DFT results

EuZnP in P63/mmc, hexagonal by PBE+U → magnetic moment per atom 2.36 μB per atom
Co4Pt3Pd in Pmmm, orthorhombic, 8 GPa by DFT-PBEsol → magnetic moment per atom 1.08 μB per atom